Calculated properties

compound	system	functional	shortest nonbonded distance from adsorbate Zn to surface F [Å]
ZnEt2 adsorbed on β-Si3N4(0001) with 6.0 F and 6.0 NH per nm²	coverage 0.67 per nm², intact	r2SCAN+rVV10	2.85